compound & symmetry & case & functional & calculated energy gap [eV] \\
\hline
rhombohedral In1 O3 Sb1 & No. 148 & - & PBEsol+D3 & 2.96 \\
orthorhombic Al1 In1 S2 Se1 & No. 36 & two-dimensional crystal, 1L & HSE06+D3 & 3.11 \\
Ga4SeS3 & C2/m & sheet, 2 layers & HSE06+D3 & 2.90 \\
tetragonal Al1 Ga1 Hf1(001) surface & No. 129 & slab thickness = 20.9 Å & DFT-PBEsol & 0.00 \\
orthorhombic Al2 C2 Hf5 Zr1 & No. 38 & - & HSE12s & 0.00 \\
InSe2 & C2/m & sheet, 2 layers & HSE06+D3 & 1.18 \\
triclinic I2 Nb1 S1 Se1 & No. 2 & two-dimensional crystal, 1L & rVV10 & 1.33 \\
orthorhombic La2 Rh1 Sn4 & No. 38 & - & DFT (LDA) & 0.00 \\
monoclinic Ga2 In1 P2 Sb1 & No. 8 & - & evGW0@r²SCAN & 0.88 \\
rhombohedral Cd3 Hg1 S2 Se2(11$\bar{2}$0) surface & No. 160 & slab thickness = 4.2 Å & DFT-HSE06 & 2.61 \\
Mg2RuH6 & Fm-3m & (111) surface, 3.8 Å film & HSE12 & 5.32 \\
beta-cobalt pyroarsenate(110) surface & No. 12 & slab thickness = 9.9 Å & HLE16 & 0.00 \\
MgIrZn2 & I-4m2 & - & DFT (LDA) & 0.00 \\
orthorhombic Al10 Co1 Ni3 Ti2 & No. 38 & - & HSE12s & 0.00 \\
monoclinic Cu2 Na2 S4 Zr1 & No. 12 & - & DFT-PBEsol & 0.00 \\
hexagonal Lu1 Rh1 Sn1 & No. 189 & - & HSE12s & 0.00 \\